Calculated properties

r²SCAN run on Y2ScGe2 (P4/mbm) finished: current spin polarization (I_maj − I_min)/(I_maj + I_min) = 22 %
r²SCAN run on Mg2SiS4 (I-42m) finished: computed band gap = 4.15 eV
r²SCAN run on YMgTl (F-43m) finished: theoretical density = 6.14 g/cm^3, decomposition energy (negative if stable) = 137 meV atom⁻¹, E_coh = 2.95 eV/atom
r²SCAN+rVV10 run on (H3O)KSO4 (P2_1/c) finished: theoretical density = 2.38 g/cm^3, decomposition energy (negative if stable) = 19 meV atom⁻¹, E_coh = 4.02 eV/atom